{"formula": "V6CrFe", "sg": "#65", "xc": "r²SCAN", "Bader partial charge averaged over V sites [e]": 0.28, "Bader partial charge averaged over Cr sites [e]": -0.50, "Bader partial charge averaged over Fe sites [e]": -1.21}
{"formula": "Li23Sr6", "sg": "#225", "xc": "r²SCAN", "density of states at the Fermi level [per eV per atom]": 0.62}
{"formula": "ScNi", "sg": "#62", "xc": "r²SCAN", "3d-projected local density of states at the Fermi level per eV per scandium atom": 0.76, "3d-projected local density of states at the Fermi level per eV per nickel atom": 0.27}
{"formula": "AlGeSe3", "sg": "#162", "xc": "r2SCAN+rVV10", "principal EFG component V_zz at the Al site [×10²¹ V/m²]": -0.22, "η_Q(Al)": 0.00, "magnitude of the Al quadrupole coupling constant [MHz]": 0.788, "max. NQR freq. (Al) [MHz]": 0.236, "principal EFG component V_zz at the Ge site [×10²¹ V/m²]": -7.95, "η_Q(Ge)": 0.00}